Li2SrNb2O7 (space group I4/mmm), +3% biaxial strain in the (001) plane, other dimensions held by DFT-PBEsol => energy relative to the unstrained cell 24.78 meV/atom, mean in-plane stress, positive in tension 10.96 GPa
Ga (space group Cmce), -3% biaxial strain in the (001) plane by PET-OMAD-S (machine-learned potential) => energy relative to the unstrained cell 12.19 meV/atom, mean in-plane stress, positive in tension -3.546 GPa
ordered Ba0.5Sr0.5TiO3 (space group #99), +1.6% (001) biaxial strain by rigid-ion Morse (force field) (remark: doubtful) => energy relative to the unstrained cell 4.343 meV/atom, mean in-plane stress, positive in tension 3.419 GPa
PtPdGeSi (space group #31), +2% [001] uniaxial strain by SevenNet-0 (machine-learned potential) => energy relative to the unstrained cell 0.948 meV/atom, uniaxial stress, positive in tension 0.949 GPa
Ba4Zr3SnO12 (space group P4/mmm), -2% biaxial strain in the (001) plane by MACE-MPA-0 (machine-learned potential) => energy relative to the unstrained cell 12.36 meV/atom, mean in-plane stress, positive in tension -6.784 GPa
BiSbSe3, nanosheet, under an in-plane biaxial strain of +4% by DFT-PBEsol => energy relative to the unstrained cell 22.84 meV/atom, mean in-plane stress, positive in tension 3.083 N/m
ordered SnTe1.5S0.5 (space group #8), +3% (010) biaxial strain by rev-vdW-DF2 (remark: doubtful) => energy relative to the unstrained cell 6.300 meV/atom
In2Cu (space group #225), +1.6% strain along [001], no Poisson relaxation by PET-OMat-S (machine-learned potential) => energy relative to the unstrained cell 1.420 meV/atom, uniaxial stress, positive in tension 1.286 GPa
Fe13Mn3 (space group #123), -1.5% (001) biaxial strain by MEAM (force field) => energy relative to the unstrained cell 3.344 meV/atom, mean in-plane stress, positive in tension -2.929 GPa
In2GaAl3N6 (space group #8), +1.2% [100] uniaxial strain by PET-MAD-S 1.6+D3(BJ) (machine-learned potential) => energy relative to the unstrained cell 1.391 meV/atom, uniaxial stress, positive in tension 3.034 GPa
ordered Sc0.5Ga0.25Al0.25N (space group #156), -1% (0001) biaxial strain by DFT-PBEsol => energy relative to the unstrained cell 2.038 meV/atom, mean in-plane stress, positive in tension -2.616 GPa
tetragonal potassium niobium oxide, -2.25% strain along [110], no Poisson relaxation by DFT-r2SCAN => energy relative to the unstrained cell 7.076 meV/atom, uniaxial stress, positive in tension -7.898 GPa
SnSiO4 (space group Pmn21), +1.5% biaxial strain in the (100) plane by DFT-PBEsol => energy relative to the unstrained cell 5.013 meV/atom, mean in-plane stress, positive in tension 5.658 GPa
ZnTiO3 (space group Pna21), +3% biaxial strain in the (001) plane by rigid-ion Morse (force field) (remark: doubtful) => energy relative to the unstrained cell 14.04 meV/atom, mean in-plane stress, positive in tension 6.782 GPa
B2 NiAl (space group Pm-3m), +1.6% biaxial strain in the (110) plane by EAM (force field) => energy relative to the unstrained cell 5.442 meV/atom, mean in-plane stress, positive in tension 4.632 GPa
ordered ZnGe0.5Si0.5N2 (space group #7), +2% [001] uniaxial strain by SevenNet-0 (machine-learned potential) => energy relative to the unstrained cell 3.209 meV/atom, uniaxial stress, positive in tension 4.690 GPa
ordered Mg0.5Zn0.5O (space group #12), -1.2% [100] uniaxial strain by rigid-ion Morse (force field) => energy relative to the unstrained cell 1.201 meV/atom, uniaxial stress, positive in tension -3.395 GPa
In7P5As2 (space group #160), +2.4% strain along [0001], no Poisson relaxation by MACE-MPA-0 (machine-learned potential) => energy relative to the unstrained cell 5.361 meV/atom, uniaxial stress, positive in tension 2.547 GPa
ordered Ge2.5Si0.5N4 (space group #82), +1% (001) biaxial strain by PET-OMat-S (machine-learned potential) => energy relative to the unstrained cell 1.922 meV/atom, mean in-plane stress, positive in tension 2.722 GPa
ordered In0.5Al0.5As0.5Sb0.5 (space group #160), -3.6% (0001) biaxial strain by PET-OMAD-S (machine-learned potential) => energy relative to the unstrained cell 27.11 meV/atom, mean in-plane stress, positive in tension -4.415 GPa
Fe2Mn (space group #139), -4.5% [110] uniaxial strain by MEAM (force field) => energy relative to the unstrained cell 1.893 meV/atom, uniaxial stress, positive in tension -0.574 GPa
cristobalite-like germanium diselenide (space group #122), -2.4% [100] uniaxial strain by DFT-r2SCAN (remark: doubtful: it includes the strain energy of another functional's geometry) => energy relative to the unstrained cell 3.642 meV/atom
Hg2SSe (space group P3m1), +2.4% biaxial strain in the (0001) plane, other dimensions held by Stillinger-Weber (force field) => energy relative to the unstrained cell 12.80 meV/atom, mean in-plane stress, positive in tension 3.053 GPa
HgMgS2 (space group P3m1), -2% uniaxial strain along [0001] by SevenNet-l3i5 (machine-learned potential) => energy relative to the unstrained cell 1.848 meV/atom, uniaxial stress, positive in tension -1.158 GPa